Calculated properties

Calculations on the etch step (*Ge)2(*GeH)Ge(OH) + H2O(g) + H2O(g) → (*Ge)2Ge(OH)2 + *GeH2 + H2O(g) (H2O breaking the Ge-Ge dimer bond, with a second H2O as the proton's relay) on H-Ge(100) surface (2×1, 1 H on each dimer atom) (1.28 nm² supercell) with r2SCAN+rVV10 yield a length of the newly formed Ge–O bond in the product of 1.79 Å and a length of the newly formed Ge–H bond in the product of 1.54 Å.